DFT results

Compound	Symmetry	Case	Theory	Remark	min[E_CB2(k) − E_CB1(k)] for k near the CBM (HSE06, up to 5 eV) [eV]
CaCN2	R-3m, rhombohedral	-	hybrid DFT (HSE06)	-	2.70
YGaN2	Pna21	-	hybrid DFT (HSE06)	-	0.37
BeAl2SiN4	Pc, monoclinic	-	hybrid DFT (HSE06)	-	0.14
SrTi2O5	Pnma, orthorhombic	-	hybrid DFT (HSE06)	-	0.00
Ca5Si2N6	C2/m, monoclinic	-	hybrid DFT (HSE06)	-	0.10
petedunnite (CaZnSi2O6)	-	-	hybrid DFT (HSE06)	-	2.48
Zn2TaN3	Cmc21	-	hybrid DFT (HSE06)	-	0.94
pyrochlore Nd2Pt2O7	-	-	hybrid DFT (HSE06)	without spin-orbit coupling	0.00
Ga2GeS	I-42d, tetragonal	carriers: electrons	hybrid DFT (HSE06)	-	0.63
ZnBeGe2N4	Pmn2_1, orthorhombic	-	hybrid DFT (HSE06)	-	1.55
SrLa2Sc2O7	I4/mmm, tetragonal	-	hybrid DFT (HSE06)	-	0.63
Ti4Sb2O11	C2/c	-	hybrid DFT (HSE06)	-	0.00
Bi2Te2O7	C2/m	-	hybrid DFT (HSE06)	-	0.11
SrSb2O4	C2/m, monoclinic	carriers: electrons	hybrid DFT (HSE06)	-	0.04
MgSnN2	Pna2_1, orthorhombic	-	hybrid DFT (HSE06)	-	2.57
Mg2Ge3O8	R-3m	-	hybrid DFT (HSE06)	-	2.03